First-principles data

Crystal; Space group; Case; Method; Remark; ΔHf [eV/atom]
In5N2As3; C2, monoclinic; -; PET-OMat-S+D3(BJ) (machine-learned potential); -; -0.04
W3MoSe12; P4; -; r²SCAN; -; -0.18
LiLaBr4; R-3m; -; PBE+D3(BJ); -; -1.74
Cr3NiSb4 (chromium nickel antimonide); P-3m1, trigonal; -; SevenNet-l3i5 (machine-learned potential); -; -0.01
Pt3Se4Te2; P-3m1, trigonal; ordered P-3m1 structure with 67% unlike-atom pairs; PBE+D3(BJ); -; -0.37
Be2BiI; P3m1; -; DFT-LDA; -; 0.15
lutetium nickel borocarbide; I4/mmm, tetragonal; -; GGA-PBE; doubtful: it includes the strain energy of another functional's geometry; -0.51
Er-Mn-Al compound ErMn6Al6; Immm, orthorhombic; -; GGA-PBE; -; -0.25
In2BP2Sb; I4mm, tetragonal; -; GGA-PBE; -; 0.47
LiInBiCl (lithium indium bismuth chloride); P-6m2, hexagonal; -; RPBE; doubtful: it includes the strain energy of another functional's geometry; -0.35
Cd2HgF6 (cadmium mercury fluoride); P-3m1, trigonal; -; rSCAN; -; -2.22
In-Au-Pd-Bi compound InAuPdBi; F-43m, cubic; -; PET-OMat-S (machine-learned potential); -; 0.03